First-principles data

| crystal | system | functional | remark | result |
|---|---|---|---|---|
| low-density amorphous InGaZnO₄ (4.75 g/cm³) | Zn atom (bonded to 4 O; 2.98 Å from the defect) at interstitial H (charge -1; as a hydroxyl; nearest metals Ga at 2.3 Å, In at 2.6 Å, Zn at 3.0 Å, Ga at 3.1 Å and In at 3.1 Å) | LAK on r2SCAN geometries | such values missed their lab check; a learned potential made the glass; metals trap two of the electrons, and in HSE06 such forms are almost never as stable as charge +1 | electric quadrupole interaction constant C_Q(⁶⁷Zn) -17.2 MHz |
| amorphous In-Zn-O with In:Zn = 1:1 | Zn atom (bonded to 4 O; 3.93 Å from the defect) at an O vacancy (charge 0; the missing O was bonded to 3 In; nearest metals In at 1.8 Å, In at 1.9 Å, In at 2.7 Å, Zn at 3.0 Å and Zn at 3.3 Å) | LAK on r2SCAN geometries | such values missed their lab check; a learned potential made the glass | electric quadrupole interaction constant C_Q(⁶⁷Zn) -9.6 MHz |
| amorphous InGaZnO_x (In/Ga/Zn molar ratio 1/1/2) | Zn atom (bonded to 4 O; to 5 O without the defect; 3.11 Å from the defect) at an O vacancy holding two H (charge 0; as two H on metals; the missing O was bonded to 2 In and 2 Zn; nearest metals Zn at 1.8 Å, In at 2.2 Å, In at 2.4 Å, Zn at 3.0 Å and Ga at 3.4 Å) | HSE06 on r2SCAN geometries | such values missed their lab check; a learned potential made the glass | electric quadrupole interaction constant C_Q(⁶⁷Zn) -27.2 MHz |
| amorphous InGaZnO_x (In/Ga/Zn molar ratio 1/3/2) | Zn atom (bonded to 4 O; 2.61 Å from the defect) at interstitial H (charge +1; as a hydroxyl; nearest metals Ga at 2.5 Å, Zn at 2.6 Å, Zn at 2.6 Å, Zn at 2.7 Å and Zn at 2.7 Å) | r²SCAN | such values missed their lab check; a learned potential made the glass | electric quadrupole interaction constant C_Q(⁶⁷Zn) -11.7 MHz; EFG asymmetry parameter η 0.61 |
| amorphous InGaZnO_x (In/Ga/Zn molar ratio 5/1/3) | Zn atom (bonded to 4 O; 3.89 Å from the defect) at an O vacancy (charge +2; the missing O was bonded to 2 In and 1 Zn; nearest metals Zn at 2.0 Å, In at 2.4 Å, In at 2.5 Å, In at 3.4 Å and In at 3.5 Å) | LAK on r2SCAN geometries | such values missed their lab check; a learned potential made the glass | electric quadrupole interaction constant C_Q(⁶⁷Zn) 18.6 MHz |
| amorphous Ga-Zn-O with Ga:Zn = 1:2 | Zn atom (bonded to 4 O at 1.94 to 2.00 Å), undefected host, quenched structure no. 2 | r2SCAN with semicore states | such values missed their lab check; a learned potential made the glass | electric quadrupole interaction constant C_Q(⁶⁷Zn) 13.2 MHz |
| amorphous InGaZnO_x (In/Ga/Zn molar ratio 1/1/4) | Zn atom (with a share of the trapped electrons; neighbours O at 2.00, 2.01 and 2.03 Å; nearest metal Zn at 2.58 Å; 3.85 Å from the defect) at interstitial H (charge -1; as a hydroxyl; nearest metals Zn at 2.5 Å, In at 2.5 Å, Zn at 2.6 Å, Zn at 2.6 Å and In at 2.7 Å) | LAK on r2SCAN geometries | such values missed their lab check; a learned potential made the glass; it may ionize in a larger cell; metals trap two of the electrons, and in HSE06 such forms are almost never as stable as charge +1; includes a lasting rearrangement of the glass | electric quadrupole interaction constant C_Q(⁶⁷Zn) -13.8 MHz; EFG asymmetry parameter η 0.37 |
| amorphous InGaZnO_x (In/Ga/Zn molar ratio 3/1/1) | Zn atom (bonded to 5 O at 1.92 to 2.21 Å), undefected host, quenched structure no. 4 | LAK on r2SCAN geometries | such values missed their lab check; a learned potential made the glass | electric quadrupole interaction constant C_Q(⁶⁷Zn) -26.2 MHz |